[GGA-PBEsol] Co₂NiSi₆ (I4/mmm): lattice constant a = 3.763 angstrom, c-axis lattice parameter = 15.99 angstrom, ρ = 5.063 g/cm^3, mean NN distance = 2.292 angstrom, minimum interatomic distance = 2.280 angstrom
[GGA-PBEsol] Li₂Si (R3̄m): lattice constant a = 4.304 angstrom, c-axis lattice parameter = 18.36 angstrom
[r²SCAN] Pd₄S (P4̄2₁c), S-site Se (Se_S), 1 in 8: lattice constant a = 5.166 angstrom, c-axis lattice parameter = 5.625 angstrom, ⟨d⟩ from the doped site to its 8 NNs = 2.485 angstrom, ΔV_atom/V_atom = 0.796 %
[GGA-PBEsol] rock-salt SiC (Fm3̄m): lattice constant a = 4.037 angstrom